Simulation summary

* near-surface diffusion of atomic N into the Ir(111) slab, the most weakly bound atom of an adsorbed layer of 5.2 N atoms/nm² (3 per cell), with the others left on the surface, from its most stable site on the surface to that up to 2.15 Å deep: BEEF-vdW + harmonic transition-state theory on rescaled rev-vdW-DF2 geometries and vibrations (remark: not checked against measurements; metastable, as a structure with two adatoms bonded lies lower) log10 k (k in s⁻¹) at 200 °C -11.4, log10 k (k in s⁻¹) at 300 °C -7.2, log10 k (k in s⁻¹) at 400 °C -4.2